We ran PBEsol ΔSCF on r²SCAN+rVV10 geometries on a surface Hf atom (bonded to 4 O, and to O of the adsorbate; 0.8 Å below the adsorbate-free surface's top heavy atom) beside intact adsorbed MoO2Cl2 on clean monoclinic HfO<sub>2</sub>(001) slab (coverage = 0.95/nm2) (remark: its lab check passed, but had no case like this; the surface is metastable, as it has a lower form; partly dissociated, with a bond stretched by over 18%; at best metastable, as a reacted form is lower; a bond of the surface opens; less sure for a transition metal in a compound) and found that its core-level Hf 4f7/2 binding-energy shift (relative to the substrate's own line) is -0.10 eV.